Calculated properties

formula, symmetry, case, functional, remark, result
BN, F-43m, "complex of a substitutional Mg impurity at the B site and a substitutional Mg impurity at the B site, charge state 0, spin S = 1, roughly C2v local symmetry", HSE06, probably depends on the cell's size, combined contribution of all boron atoms to the net spin magnetisation -0.05 electrons; combined contribution of all magnesium atoms to the net spin magnetisation 0.05 electrons; combined contribution of all nitrogen atoms to the net spin magnetisation 2.00 electrons
GaN, -, "complex of a substitutional B impurity at the Ga site and a substitutional Sc impurity at the Ga site, spin-1/2 center with charge +1, near-Cs symmetry", DD-PBE0 on HSE06 geometries, -, combined contribution of all boron atoms to the net spin magnetisation 0.00 electrons; combined contribution of all gallium atoms to the net spin magnetisation -0.01 electrons; combined contribution of all nitrogen atoms to the net spin magnetisation 1.01 electrons; combined contribution of all scandium atoms to the net spin magnetisation 0.00 electrons